- luzonite Ga₃AlAs₄, Rh_Ga center, ordered phase of the alloy: DD-RSH-CAM (remark: unreliable, as a larger cell changes the relaxation energy greatly) Franck–Condon shift for electron capture at charge 0 0.23 eV, ⟨ħω⟩ (e⁻ capture, initial q = 0) 24 meV
- zircon (ZrSiO₄), La_Zr–Vac_O center, charge 0, spin 1/2, about Cs symmetry, nucleus: La with 7 O at 2.31 to 2.45 Å, part of the defect, 3.62 Å from the atom with the most spin: HSE (remark: this charge is never the stable one; the isotropic part lacks core polarization) isotropic HFCC for lanthanum-139 104 MHz, b(¹³⁹La) (A∥ = a_iso + 2b) 25.8 MHz
- hydroxylated α-Al2O3(0001), with 15.3 bridging OH per nm², loss peak (mostly the O-H stretch of OH bonded to two Al; the lower in wavenumber of 2 such) in the infrared difference spectrum (after less before, reacting groups only, field normal to the surface, 20 cm-1 line width) of the step O-H* + Si(nPr)Cl3 → O-Si(nPr)Cl2* + HCl, 1.4 nm² cell: r²SCAN+rVV10 (remark: not checked against measurements; the product may have lower forms) infrared (IR) absorption intensity lost per simulation cell, as for one line of the same height 6.1 km/mol
- zinc-blende SiGe, Au_Si center, chemically ordered alloy, total spin moment of 2 μ_B in the +1 charge state and 1 μ_B in the 0 charge state: HSE (remark: the spin is unsure; a lower electronic state was found; such barriers missed their lab check, and real ones can be far lower) Marcus barrier for conduction-band electron capture by the +1 charge state 1.40 eV, Marcus barrier for valence-band hole capture by the 0 charge state 0.01 eV
- lone strontium atom on a free-standing one-layer 1T-ZrS₂ membrane with one missing S atom in the top face: r²SCAN+rVV10 (remark: this method missed its lab check) binding energy at the most stable site, relative to the free atom (positive = bound) 3.82 eV, saddle-point energy for permeation relative to the free atom 0.02 eV, formation energy at the most stable site, referenced to bulk Sr -1.84 eV, transition-state energy for passing through the sheet, relative to bulk Sr 2.00 eV, energy at the most stable site relative to an adatom on the pristine sheet 0.32 eV, transition-state energy for passing through the sheet, relative to an adatom on the pristine sheet 4.16 eV
- baddeleyite-type hafnium oxide, Si_Hf–Si_Hf center, charge -2, atom: Si with 3 O at 1.76 to 1.81 Å, part of the defect: r²SCAN net Bader charge on Si in the ground state 1.81 e
- O interstitial at SiO₂/polar Al₀.₂₅Ga₀.₇₅N interfaces, 2.4 Å into the Al0.25Ga0.75N from interface 2, the N face, (000-1), of Al0.25Ga0.75N against SiO2, bonded to 2 Al + 2 Ga at charge +2, bonded to 2 Al + 1 Ga at charge -2, Fermi level at the VBM of Al0.25Ga0.75N, against O2 molecules: HISS (remark: one site in one model; not checked against measurements) formation energy of the 0 charge state 0.39 eV, formation energy of the -1 charge state 3.71 eV
- a-GaZnO (Ga:Zn = 2:1), Ga atom (bonded to 4 O; 2.50 Å from the defect) at interstitial H (charge -1; as H on metal; nearest metals Zn at 1.7 Å, Zn at 1.7 Å, Ga at 2.5 Å, Ga at 3.1 Å and Ga at 3.3 Å): HSE06 on r²SCAN geometries (remark: such values missed their lab check; a learned potential made the glass; usually not the lowest form at this charge; includes a lasting rearrangement of the glass) ⁷¹Ga C_Q -12.9 MHz